Ti5In3 (P63/mcm), Al substituting for In, 1 in 12; MACE-MPA-0 (machine-learned potential); substitution energy E_sub: -0.6 eV